monoclinic NaPSe₃ [C2/m], (010) slab, 7.7 Å slab by r2SCAN => VBM depth below vacuum 4.67 eV
Al₂GaN₃, (010)-oriented slab, approximately 14 Å thick, {110} in cubic notation by vdW-DF3-opt1 => VBM depth below vacuum 6.01 eV